First-principles data

Within r2SCAN+rVV10, an isolated slab with 8 metal-atom layers built from bulk ferroelectric Pca21 HfO2 in the (111) orientation (uncapped clean surfaces, c-axis polar) (remark: not checked against measurements; the k-mesh can miss a band edge) is found to have a bulk-based EA of the positively polarized surface of 0.60 eV and a χ (bulk CBM, P⁻ surface) of 4.27 eV. an isolated slab with 5 metal-atom layers built from bulk ferroelectric Pca21 Hf0.5Zr0.5O2 in the (111) orientation (polar axis c, Hf and Zr in alternate planes, in-plane lattice relaxed, with areas as cut, bare) was studied in r2SCAN+rVV10 (remark: not checked against measurements; the k-mesh can miss a band edge), where its bulk-based EA of the positively polarized surface equals 1.68 eV and its χ (bulk CBM, P⁻ surface) equals 3.78 eV.